Computed values

- monoclinic LuAM: r2SCAN gap slope with pressure 18.7 meV/GPa, calculated gap slope with log volume -2.83 eV, calculated least direct gap slope with log volume -2.83 eV, hydrostatic bulk modulus 151 GPa
- C16H14CdO7 (P-1, triclinic): r2SCAN+rVV10 gap slope with pressure -19.2 meV/GPa, calculated gap slope with log volume 0.38 eV, hydrostatic bulk modulus 19.9 GPa
- narsarsukite (Na2TiSi4O11): r2SCAN gap slope with pressure 49.1 meV/GPa, calculated gap slope with log volume -3.10 eV, calculated least direct gap slope with log volume -3.10 eV, hydrostatic bulk modulus 63.1 GPa
- Ag2Cu2O3 (I4_1/amd, tetragonal): r2SCAN gap slope with pressure 5.7 meV/GPa, calculated gap slope with log volume -0.67 eV, calculated least direct gap slope with log volume -0.62 eV, log moment slope with log volume 0.13, hydrostatic bulk modulus 119 GPa
- CaCu2O2 (I41/amd): r2SCAN gap slope with pressure -48.6 meV/GPa, calculated gap slope with log volume 3.79 eV, calculated least direct gap slope with log volume 3.79 eV, hydrostatic bulk modulus 77.9 GPa
- molysite (ferric chloride) (R-3, rhombohedral): r2SCAN+U+rVV10 gap slope with pressure -40.6 meV/GPa, calculated gap slope with log volume 0.74 eV, calculated least direct gap slope with log volume 0.67 eV, log moment slope with log volume 0.04, hydrostatic bulk modulus 18.2 GPa
- Sr3MgV2O9 (P-3m1, trigonal): r2SCAN gap slope with pressure 8.7 meV/GPa, calculated gap slope with log volume -1.31 eV, calculated least direct gap slope with log volume -2.21 eV, hydrostatic bulk modulus 151 GPa
- Cs3Sn2Br7 (I4/mmm, tetragonal): r2SCAN+rVV10 gap slope with pressure -145 meV/GPa, calculated gap slope with log volume 2.71 eV, calculated least direct gap slope with log volume 2.71 eV, hydrostatic bulk modulus 18.7 GPa
- GaZrMoO6 (P4_2nm, tetragonal): r2SCAN+U gap slope with pressure -0.5 meV/GPa, calculated gap slope with log volume 0.12 eV, calculated least direct gap slope with log volume 0.19 eV, log moment slope with log volume 0.43, hydrostatic bulk modulus 224 GPa
- SrLa2PtO6 (P2_1/c, monoclinic): r2SCAN gap slope with pressure 18.1 meV/GPa, calculated gap slope with log volume -2.49 eV, calculated least direct gap slope with log volume -2.69 eV, hydrostatic bulk modulus 138 GPa
- ordered Hf0.5Zr0.5SiO4 (I-4m2, tetragonal): r2SCAN gap slope with pressure 26.3 meV/GPa, calculated gap slope with log volume -6.04 eV, calculated least direct gap slope with log volume -7.48 eV, hydrostatic bulk modulus 229 GPa
- InRuO4 (P2/c, monoclinic): r2SCAN gap slope with pressure 2.4 meV/GPa, calculated gap slope with log volume -0.45 eV, calculated least direct gap slope with log volume -0.70 eV, log moment slope with log volume 0.21, hydrostatic bulk modulus 187 GPa